First-principles data

DFT-PBEsol gives MnInSn (No. 127) a formation energy of 0.02 eV per atom. DFT-PBEsol predicts that O substituting for N (site 4 of 5) in TaNb4N5 (Cm) (20% O) has a density of states within about 0.4 eV of the Fermi level of 0.316 states/eV per atom. r2SCAN+rVV10 predicts that a vanadium-on-hafnium substitution in Ba₂YHfO₆ (No. 225) (1 of 4 replaced) has a density of states within about 0.4 eV of the Fermi level of 0.581 states/eV per atom, a spin polarisation near the Fermi level of -40.84 %, a net spin moment of the cell of 2.982 μB and a largest spin moment on one atom of 0.174 μB. B3LYP predicts that CaV₂O₅ (No. 59) (remark: not the ground state) has a calculated gap between filled and empty levels of 3.253 eV and a largest spin moment on one atom of 0.776 μB. DFT-PBEsol predicts that the (110) surface of HfAlC2 (P4/mmm) (6.8 Å film) has a density of states within about 0.2 eV of the Fermi level of 0.619 states/eV per atom. DFT-r2SCAN gives a neutral Si-on-Ge antisite in GeSi5 (P2/c) (48-atom cell) a mean outward shift of the defect site's first shell of neighbours of -0.033 Å and a largest shift of a host atom of 0.035 Å. r2SCAN+rVV10 gives Zn substituting for Ni (site 3 of 4) in Ni4Cu3Al7 (Amm2) (12.5% Zn) a density of states within about 0.4 eV of the Fermi level of 0.271 states/eV per atom. vdW-DF-cx predicts that a (100) thin film of MgLa₂Ga₂ (film thickness ~8 Å, plane indexed on the ordered lattice) has a density of states within about 0.2 eV of the Fermi level of 0.893 states/eV per atom. DFT-r2SCAN gives VB (No. 11) a lattice constant a of 3.034 Å, a lattice constant b of 2.959 Å, a lattice constant c of 4.283 Å, a density of 5.703 g/cm³, a mean distance to the nearest neighbour of 2.007 Å and a mean distance from V to its 7 nearest neighbours of 2.251 Å. In experiments on VB (Cmcm), the density is 5.62 g/cm³ (X-ray density). DFT-r2SCAN predicts that V_Rb[0] (6-fold site) in Rb₄MnBr₆ (No. 167) (44-atom supercell) has a net spin moment of the cell of 19 μB and a largest spin moment on one atom of 4.590 μB. r2SCAN+rVV10 gives a two-dimensional crystal of CaPb₂Br₆ (No. 12) (2 ML) an ionization energy of 7.20 eV. optPBE-vdW gives Zn substituting for Si (site 1 of 2) in coesite (SiO2) (C2/c) (1 in 8) a substitution energy of 8.60 eV. DFT-r2SCAN gives AuAlSeS (No. 8) a formation energy of -0.75 eV per atom. rev-vdW-DF2 gives V_S[0] (site 1 of 3) in Sb₂SSeTe (No. 1) (30-atom cell, chemical potentials of the pure elements) (remark: doubtful: it includes the strain energy of another functional's geometry) a formation energy of 1.53 eV. DFT-PBEsol predicts that Hf₃Ru₂Ir (No. 123) has a formation energy of -0.79 eV per atom. DFT-HSE06 gives Mo_Ta in HfTaAg (No. 129) (1 of 8 replaced) a density of states within about 0.4 eV of the Fermi level of 0.643 states/eV per atom. DFT-r2SCAN predicts that PdNiSn(100) (No. 11) (7.7 Å thick film) has a calculated band gap of 0.00 eV. r2SCANh gives As_Se (site 2 of 7) in GeGa₄Se₇ (No. 7) (1 of 28 replaced) a calculated widest gap near the Fermi level of 1.399 eV, a calculated gap between filled and empty levels of 1.065 eV, a net spin moment of the cell of 1 μB and a largest spin moment on one atom of 0.382 μB. DFT-PBEsol predicts that a (010) thin film of Pd₆Cu₅Ge (approximately 13 Å thick, indexed in the ordered unit cell, with Ni on the outermost Cu sites) has a density of states within about 0.2 eV of the Fermi level of 0.817 states/eV per atom, a spin polarisation near the Fermi level of -56.83 % and a largest spin moment on one atom of 0.660 μB. DSH predicts that La₂OS₂ (No. 72) has a calculated widest gap near the Fermi level of 2.350 eV and a calculated gap between filled and empty levels of 2.350 eV. DFT-PBEsol gives Ga_Au in Pt₆AuSn (No. 123) (1 of 4 replaced) a density of states within about 0.4 eV of the Fermi level of 0.839 states/eV per atom. HISS predicts that a neutral Ge-on-Cu antisite (12-fold site) in Ti3Cu4Ge2 (P31m) (27-atom cell) has a density of states within about 0.4 eV of the Fermi level of 0.368 states/eV per atom. DFT-r2SCAN gives Fe_Ni[0] in FeCo₃Ni₃ (No. 176) (28-atom supercell) a mean outward shift of the defect site's first shell of neighbours of 0.019 Å and a largest shift of a host atom of 0.063 Å. rVV10 predicts that ZrPtS2Se2 (P-3m1) (remark: doubtful: the average over energy may be far from the value at the Fermi level itself, and can even change the other way) has a density of states within about 0.4 eV of the Fermi level of 0.234 states/eV per atom. PBEsol+SOC predicts that Pt_Mn in MgMn₂O₄ (No. 70) (1 of 8 replaced) (remark: doubtful: the moment doesn't fit the electron count, so bands are partly filled on this k-mesh) has a net spin moment of the cell of 3.148 μB, a largest spin moment on one atom of 3.508 μB and a largest orbital moment on one atom, in size of 0.246 μB. rVV10 predicts that Br substituting for Te (site 2 of 5) in Pt4S3Te5 (P3m1) (1 in 20) has a density of states within about 0.4 eV of the Fermi level of 0.398 states/eV per atom. DFT-HSE06 gives RuPt₁₂Pd₃ (No. 123) a density of states within about 0.4 eV of the Fermi level of 1.081 states/eV per atom. DFT-HSE06 predicts that Ca₃Zn₂As₄(010) (No. 12) (4.1 Å thick film) (remark: doubtful: it includes the strain energy of another functional's geometry) has a surface energy of 0.77 J/m². r2SCAN+SOC predicts that the (110) surface of CeSi2 (I41/amd) (8.6 Å film) (remark: doubtful: the average over energy may be far from the value at the Fermi level itself, and can even change the other way) has a density of states within about 0.2 eV of the Fermi level of 1.988 states/eV per atom. WC gives V_K[0] in Rb₃KH₄ (No. 221) (32-atom supercell) (remark: doubtful: the moment doesn't fit the electron count, so bands are partly filled on this k-mesh) a net spin moment of the cell of 0.891 μB and a largest spin moment on one atom of 0.067 μB. DFT-r2SCAN predicts that Be_Si in Co₃Si (No. 194) (1 of 6 replaced) (remark: doubtful: the cells may be in different spin or electronic states, so their differences needn't come from the stated change) has a lattice constant a of 4.909 Å, a lattice constant c of 4.023 Å, a mean distance from the doped site to its 12 nearest neighbours of 2.421 Å and a change in volume per atom of 3.643 %. DFT-r2SCAN predicts that Sn_Se in wurtzite ZnSe (1 of 18 replaced) has a lattice constant a of 4.004 Å, a lattice constant c of 6.661 Å, a mean distance from the doped site to its 4 nearest neighbours of 2.623 Å and a change in volume per atom of 1.607 %.